Calculated properties

compound, space group, system, theory, remark, axial ¹⁸⁹Os hyperfine coupling b (A∥ = a + 2b) [MHz]
rutile TiO₂, P4₂/mnm, "Os-for-Ti substitution, charge +3, spin 1/2, about D2h symmetry, nucleus: Os with 6 O at 1.84 to 1.88 Å, part of the defect and with the most spin", PBEsol on HSE06 geometries, "transition-metal guests' couplings missed their lab check; the orbital term is left out, and may be large; the isotropic part lacks core polarization", -75.2
baddeleyite (ZrO₂), -, "Os-for-Zr substitution, charge +2, spin 1, about C1 symmetry, nucleus: Os with 7 O at 1.88 to 2.10 Å, part of the defect and with the most spin", DD-PBE0 on HSE06 geometries, "transition-metal guests' couplings missed their lab check; the orbital term is left out, and may be large; the isotropic part lacks core polarization", 23.1